Calculations on interstitial hydrogen near the SiO2-on-Si0.75Ge0.25(110) interface, Si0.75Ge0.25 strained to Si (1.3 Å deep in the amorphous SiO2 measured from interface #1, number of bonds: 1 to O for charge +1 e, 1 to Si for charge -1 e) with HSE06 (remark: one site in one model; its rebonding leaves an atom further out short of a bond) yield a net magnetic moment (spin only) in charge state 0 of 1 μ_B, a shortest bond length of the H atom, to Si, charge state 0 of 1.492 Å, an IAO atomic charge of H for the defect in charge state 0 of -0.11 e and a largest Hirshfeld-projected spin on any one atom, an Ge atom, charge state 0 of 0.47 μ_B. With HSE06, we obtain for oxygen vacancy with incorporated hydrogen near the interface between amorphous HfO2 and the amorphous Al2O3 beneath it (5.5 Å from interface 1 on the amorphous HfO2 side) (remark: one site in one model; the passivant doesn't stay bonded at the defect; its depth differs with its charge) a net magnetic moment (spin only) in charge state +2 of 1 μ_B, a shortest bond length of the H atom, to O, charge state +2 of 0.971 Å, an IAO atomic charge of H for the defect in charge state +2 of 0.40 e and a largest Hirshfeld-projected spin on any one atom, an Hf atom, charge state +2 of 0.27 μ_B. With HSE06, we obtain for P on In's site near the interface of pseudomorphic In0.5Ga0.5As on InP(001) (1.0 Å into the InP from interface 1, at a site bonded to 2 As + 2 P) (remark: one site in one model) a net magnetic moment (spin only) in charge state +1 of 1 μ_B, a length of the shortest bond formed by the P atom, with P, in the +1 charge state of 2.279 Å, an IAO atomic charge of P for the defect in charge state +1 of 0.23 e and a largest Hirshfeld-projected spin on any one atom, an As atom, charge state +1 of 0.30 μ_B. Calculations on substitutional N on an O site near the amorphous Al2O3/amorphous InGaZnO4 interface (site in the amorphous InGaZnO4 film, 0.6 Å off interface 2, bonds to 1 aluminum, 1 gallium and 1 indium) with HSE06 (remark: one site in one model) yield a net magnetic moment (spin only) in charge state -1 of 0.00 μ_B, a shortest bond length of the N atom, to Al, charge state -1 of 1.785 Å and an IAO atomic charge of N for the defect in charge state -1 of -1.05 e. Calculations on H_i near the o-HfO2(100)/a-SiO2 interface (site 4.0 Å deep in the orthorhombic HfO2 from interface 2, bound to 1 O (charge +1) or to 3 Hf (charge -1)) with HSE06 (remark: one site in one model) yield a net magnetic moment (spin only) in charge state +1 of 0.00 μ_B, a shortest bond length of the H atom, to O, charge state +1 of 0.966 Å and an IAO atomic charge of H for the defect in charge state +1 of 0.36 e. Calculations on C replacing O, plus added H, near the interface of an amorphous Al2O3 layer on amorphous In3GaZn2O8 (2.3 Å from interface 1 on the amorphous In3GaZn2O8 side) with HSE06 (remark: one site in one model; its depth differs with its charge) yield a net magnetic moment (spin only) in charge state +4 of 1 μ_B and a largest Hirshfeld-projected spin on any one atom, an C atom, charge state +4 of 0.23 μ_B. With HSE06, we obtain for a Si vacancy with added 2 H near the interface of Si2N2O on Si(001) (at a depth of 3.5 Å in the Si from interface 1) (remark: one site in one model; a broken-symmetry spin state) a net magnetic moment (spin only) in charge state +1 of 1 μ_B and a largest Hirshfeld-projected spin on any one atom, an Si atom, charge state +1 of 0.52 μ_B. With HSE06, we obtain for substitutional Zn on an Hf site near the amorphous HfO2/amorphous InGa3Zn2O8 interface (a-HfO2 side, 5.6 Å from interface 2, site with 7 O nearest neighbors) (remark: one site in one model) a net magnetic moment (spin only) in charge state +1 of 1 μ_B, a shortest bond length of the Zn atom, to O, charge state +1 of 1.954 Å, an IAO atomic charge of Zn for the defect in charge state +1 of 1.54 e and a largest Hirshfeld-projected spin on any one atom, an O atom, charge state +1 of 0.51 μ_B.